Calculated properties

[r2SCAN] Hf2CuGe4 (151) in No. 63: specific surface energy = 1.5 J/m²
[PBEsol] Pd3Ge4 (10-14) in No. 166: specific surface energy = 0.9 J/m²
[r2SCAN] AgCuAl2Te4 (101) in No. 82: specific surface energy = 0.4 J/m²
[r2SCAN] PbCu2SiS4 (01-11) in No. 154: specific surface energy = 0.4 J/m²